## GaAlCl4 [P21/c], Se substituting for Cl (site 2 of 4), 1 in 16
HSE06 results
remark: doubtful: it includes the strain energy of another functional's geometry
energy of substitution: 2.29 eV

## ordered GaSe₀.₅S₀.₅, Sb on the Se site in a sheet, 1 in 8
PET-OMat-S (machine-learned potential) results
energy of substitution: 1.78 eV